First-principles data

| compound | case | functional | remark | quadrupole coupling C_Q of ²H [MHz] | field-gradient asymmetry η |
|---|---|---|---|---|---|
| amorphous InGaZnO4 (cooled at 3 K/ps) | H atom (neighbours Zn at 1.76 Å (which has 4 O), In at 1.98 Å (6 O), Zn at 2.12 Å (4 O); nearest O at 2.52 and 2.56 Å) at interstitial H (charge -1; as H on metal; nearest metals Zn at 1.8 Å, In at 2.0 Å, Zn at 2.1 Å, Ga at 3.1 Å and Ga at 3.4 Å) | HSE06 on r2SCAN geometries | such values missed their lab check, which had only other elements; a learned potential made the glass; usually not the lowest form at this charge; includes a lasting rearrangement of the glass | 0.029 | 0.70 |